DFT results

* Si vacancy close to the SiO2/4H-SiC interface, SiO2 covering both polar faces of the 4H-SiC, 0.7 Å into the 4H-SiC from interface 1, the Si face, (0001), of 4H-SiC against SiO2, at a site bonded to 3 C + 1 O: HSE06 hybrid DFT (remark: one site in one model; a metastable level; the defect moves or rebonds away from this site; includes a wider rearrangement of the stack; its rebonding leaves an atom further out short of a bond; a broken-symmetry spin state; this method missed its lab check) transition level above valence band of 4H-SiC (0/-1) 2.51 eV, transition level below conduction band of 4H-SiC (0/-1) 0.62 eV, transition level above valence band of amorphous SiO2 (0/-1) 4.69 eV, transition level below conduction band of amorphous SiO2 (0/-1) 2.78 eV